Calculated properties

According to DFT-PBEsol, the (0001) surface of CrAl3 [P63/mmc] (9.1 Å film) has an E_vac − EF of 4.43 eV.